Simulation summary

r²SCAN predicts that W₂Se₃S (Cm, monoclinic) has a density of 8.30 g/cm³, an energy above the lowest-energy combination of other phases of 1 meV atom⁻¹ and a cohesive energy per atom of 5.10 eV/atom.
HSE06 gives LaMnSi (P4/nmm) a density of 5.40 g/cm³ and an energy above the lowest-energy combination of other phases of -42 meV atom⁻¹.
r²SCAN gives Ca₅TeS₄ (R-3m, rhombohedral) a density of 3.06 g/cm³, an energy above the lowest-energy combination of other phases of 34 meV atom⁻¹ and a cohesive energy per atom of 4.77 eV/atom.
r²SCAN gives Ru2Pt3Au2 (Pnma) a density of 18.20 g/cm³, an energy above the lowest-energy combination of other phases of 53 meV atom⁻¹, a cohesive energy per atom of 5.18 eV/atom and a density of states at the Fermi energy of 0.83 per eV per atom.
r²SCAN gives Nb15O37 (C2/m) a density of 4.50 g/cm³, an energy above the lowest-energy combination of other phases of 3 meV atom⁻¹, a cohesive energy per atom of 6.76 eV/atom and a density of states at the Fermi energy of 0.13 per eV per atom.
r²SCAN predicts that Zr₇W₂Ge₂C₈ (P6₃/mmc, hexagonal) has a density of 8.06 g/cm³, an energy above the lowest-energy combination of other phases of 74 meV atom⁻¹, a cohesive energy per atom of 7.24 eV/atom and a density of states at the Fermi energy of 0.38 per eV per atom.
r2SCAN+D4 gives H2TeO4 (P21/c) a density of 4.92 g/cm³.
r2SCAN+rVV10 gives CsHf₆Si₁₀Te₂ (P-4m2, tetragonal) a density of 7.96 g/cm³, an energy above the lowest-energy combination of other phases of 29 meV atom⁻¹, a cohesive energy per atom of 5.65 eV/atom and a density of states at the Fermi energy of 0.20 per eV per atom.
r2SCAN+rVV10 predicts that CsSc₃Te₅ (P2₁/m, monoclinic) has a density of 5.09 g/cm³, an energy above the lowest-energy combination of other phases of 11 meV atom⁻¹ and a cohesive energy per atom of 4.37 eV/atom.
r2SCAN+rVV10 predicts that TcB3O8 (P212121) has a density of 2.51 g/cm³, an energy above the lowest-energy combination of other phases of 70 meV atom⁻¹ and a cohesive energy per atom of 6.09 eV/atom.
r2SCAN+rVV10 predicts that Sr3La4O3 (I4/mmm) has a density of 5.82 g/cm³, an energy above the lowest-energy combination of other phases of 127 meV atom⁻¹, a cohesive energy per atom of 4.88 eV/atom and a density of states at the Fermi energy of 0.41 per eV per atom.
r2SCAN+rVV10 predicts that Bi2V4O13 (Cmc21) has a density of 6.09 g/cm³, an energy above the lowest-energy combination of other phases of 84 meV atom⁻¹ and a cohesive energy per atom of 5.44 eV/atom.
r2SCAN+rVV10 predicts that InZrTe₂ (R-3m, rhombohedral) has a density of 6.60 g/cm³, an energy above the lowest-energy combination of other phases of 110 meV atom⁻¹, a cohesive energy per atom of 4.10 eV/atom and a density of states at the Fermi energy of 0.59 per eV per atom.
r²SCAN predicts that CrRe₃N₂ (Amm2, orthorhombic) has a density of 15.48 g/cm³, an energy above the lowest-energy combination of other phases of 56 meV atom⁻¹, a cohesive energy per atom of 6.25 eV/atom and a density of states at the Fermi energy of 0.21 per eV per atom.
r²SCAN predicts that VWNiPt₃ (Pmm2, orthorhombic) has a density of 17.17 g/cm³, an energy above the lowest-energy combination of other phases of 2 meV atom⁻¹, a cohesive energy per atom of 6.14 eV/atom and a density of states at the Fermi energy of 0.47 per eV per atom.
r2SCAN+rVV10 predicts that Ba₄Sc₈Ru₃RhSb₄ (Cmmm, orthorhombic) has a density of 5.75 g/cm³, an energy above the lowest-energy combination of other phases of -2 meV atom⁻¹, a cohesive energy per atom of 4.92 eV/atom and a density of states at the Fermi energy of 0.33 per eV per atom.